Y3Ge4(001)/InPO4(011) stack by r2SCAN+rVV10 (remark: this method failed a lab check: work of separation) => work of separation 1.75 J/m^2
SnO(001) deposited on CaGa2As2(10-14) by r2SCAN+rVV10 with HSE06 band edges => valence band offset (SnO relative to CaGa2As2) -0.94 eV, conduction band offset (SnO relative to CaGa2As2) -1.10 eV